Crystal & Space group & Case & Theory & Remark & Formation energy from the elements [eV atom⁻¹] \\
\hline
ordered Si$_{0.5}$Ge$_{0.5}$ & Iba2 & - & PBEsol & doubtful: it includes the strain energy of another functional's geometry & 0.14 \\
Ti$_{3}$Hf$_{2}$C$_{2}$N$_{3}$ & Cm & - & PBE & doubtful: it includes the strain energy of another functional's geometry & -1.48 \\
ordered LiCl$_{0.75}$Br$_{0.25}$ & C2/m & - & PBE & doubtful: it includes the strain energy of another functional's geometry & -1.81 \\
Ta$_{3}$Nb$_{3}$PN$_{5}$ & C2 & - & PBE & - & -0.95 \\
Ge$_{7}$Si$_{5}$ & Cm & - & PET-MAD-S 1.6 (machine-learned potential) & - & 0.00 \\
ordered ZnSnSb$_{0.25}$P$_{1.75}$ & P1 & - & r2SCAN & - & -0.22 \\
PbSe & Cmcm & 2D sheet, 1L nanosheet & PBE & doubtful: it includes the strain energy of another functional's geometry & -0.49 \\
CuHfZr & C2/m & - & PBEsol & - & -0.08 \\
WMoS2Se2 & Pm & sheet, 1 layer & r²SCAN+D3(BJ) & - & -0.76 \\
GaAlS$_{3}$ & Cm & - & PBE+D3(BJ) & doubtful: it includes the strain energy of another functional's geometry & -0.98 \\
Fe3Co2Ni3 & P-4m2 & - & SCAN & doubtful: it includes the strain energy of another functional's geometry & -0.10 \\
Tl$_{3}$NSe$_{3}$ & R3m & - & PBE & - & 0.10 \\